Calculated properties

## CdHgSe2 (Cm)
LDA+U results
volume: 27.8 Å³/atom

## PtTaSe3Te (No. 8), -3.6% biaxial strain in the (100) plane
rVV10 results
energy relative to the unstrained cell: 23.20 meV/atom
mean in-plane stress, positive in tension: -4.375 GPa

## BiYO4 (No. 15)
r2SCAN results
formation energy: -2.21 eV/atom

## PdFeScZr (No. 139)
HSE06 results
remark: doubtful
highest zone-centre vibration of the computed cell: 241.2 cm⁻¹
energy of mixing from Zr2FePd and Sc2FePd in the P4/mmm structure: -68.58 meV/atom

## SnLi2K2Te4 (No. 42), +1.2% biaxial strain in the (001) plane
MACE-MPA-0+D3(BJ) (machine-learned potential) results
energy relative to the unstrained cell: 1.211 meV/atom
mean in-plane stress, positive in tension: 0.513 GPa

## Ag3Cd (No. 187)
r2SCAN results
formation energy: -0.01 eV/atom

## MgAgYLa (No. 99)
PBEsol results
lowest optical phonon at the zone centre (negative if imaginary): 78.95 cm⁻¹
resistivity from phonons at 300 K (in the basal plane): 55.51 μΩ cm
resistivity from phonons at 300 K (along c): 62.33 μΩ cm
electron-phonon coupling constant λ: 0.357
electrons' mean free path at 300 K: 4.284 nm

## Cs2RbMg3H9 (R-3m)
HSEsol results
calculated band gap: 3.78 eV

## cobalt carbodiimide (No. 194)
HSE06 results
lowest optical phonon at the zone centre (negative if imaginary): 77.78 cm⁻¹

## Au6Zn2Cu (P-1)
r2SCAN results
bulk modulus: 142 GPa

## ordered CuIn0.5Al0.5Te0.5Se1.5 (No. 1)
PBEsol results
shear modulus (Hill average): 24.72 GPa
Young's modulus (Hill average): 65.67 GPa
Poisson's ratio (Hill average): 0.328
longitudinal speed of sound in a polycrystal: 4.195 km/s
transverse speed of sound in a polycrystal: 2.122 km/s

## VY2AsO8 (No. 119)
LDA+U results
volume: 12.7 Å³/atom

## 10H-ZnS (P63mc), -2.4% biaxial strain in the (0001) plane
r2SCAN+D3(BJ)-ATM results
lowest optical phonon at the zone centre (negative if imaginary): 27.14 cm⁻¹
mean electronic relative permittivity: 5.455
long-wavelength refractive index (mean over directions): 2.336
birefringence (extraordinary less ordinary index): 0.048
observed: unstrained ZnS (wurtzite, P63mc): size of the birefringence = 0.004 (single crystal, at 1400 nm); unstrained ZnS (zincblende, F-43m): electronic permittivity = 5.14, refractive index = 2.25 (at 10600 nm)

## Na2ScAsS4 (P2/m)
r2SCAN+D3(BJ)-ATM results
electron effective mass: 0.31 m_e

## ordered HgBr0.5I0.5 (No. 101), on the lattice of Au2BrI
r2SCAN results
calculated band gap: 0.00 eV

## AuAgTi4Zr6 (No. 139)
SCAN+rVV10 results
density of states within about 0.4 eV of the Fermi level: 1.089 states/eV per atom

## B11 CuTi, +3% shear strain between [100] and [001]
PBEsol results
density of states within about 0.2 eV of the Fermi level: 0.601 states/eV per atom
mean Fermi velocity: 3.878 10⁵ m/s
energy relative to the unstrained cell: 3.898 meV/atom
shear stress: 2.932 GPa

## TlZnSr4 (No. 123)
r2SCAN results
formation energy: -0.25 eV/atom

## Ga3In3Sb2As4 (No. 8)
PBEsol results
transverse speed of sound in a polycrystal: 2.273 km/s
elastic Debye temperature: 250.5 K

## Au5Cu (P-62m), on the lattice of Au5Ag
TM results
calculated band gap: 0.00 eV

## ordered Hf0.5Ti0.5Ta2 (No. 216)
r2SCAN+rVV10+SOC results
formation energy: 0.21 eV/atom

## VInCaF6 (No. 149)
HSE06 results
lowest optical phonon at the zone centre (negative if imaginary): 48.36 cm⁻¹

## NiIr2La2 (No. 71), +1.5% biaxial strain in the (001) plane
v2-sregTM results
density of states within about 0.2 eV of the Fermi level: 0.508 states/eV per atom

## In3PS3 (No. 8)
r2SCAN results
lowest optical phonon at the zone centre (negative if imaginary): 40.75 cm⁻¹

## ordered Ba0.5Sr0.5CdSi0.75Ge0.25 (No. 107)
HSE06 results
formation energy: -0.38 eV/atom

## In5Ti3 (No. 47)
AM05 results
density of states within about 0.2 eV of the Fermi level: 0.652 states/eV per atom

## Ti4AsSiN2 (No. 187)
HSE06 results
density of states within about 0.2 eV of the Fermi level: 0.363 states/eV per atom
shear modulus (Hill average): 106.3 GPa
Young's modulus (Hill average): 270.6 GPa
elastic constant C11: 284.3 GPa
elastic constant C12: 141.0 GPa
elastic constant C13: 141.9 GPa

## PdTa2Sb3 (No. 115)
LDA results
volume: 19.6 Å³/atom

## W3ZrS7Se (No. 156)
rVV10 results
lowest optical phonon at the zone centre (negative if imaginary): 20.28 cm⁻¹

## Co2MoTi2Ta (No. 42)
r2SCAN results
electron-phonon coupling constant λ: 0.702
electrons' mean free path at 300 K: 1.685 nm

## InGeTe2 (No. 166)
MACE-MPA-0 (machine-learned potential) results
remark: without LO-TO splitting
highest zone-center phonon: 135 cm-1

## CdNi6Nb (No. 123)
r2SCAN+rVV10 results
volume: 12.1 Å³/atom